Computed values

[r²SCAN] beta-calcium tetraborate, absolute temperature 600 K: third-order force as a percentage of the second-order force for classical thermal displacements = 14, four-phonon scattering as a percentage of all scattering of heat-carrying phonons = 13, percentage of lattice thermal conductivity from wave-like tunnelling = 20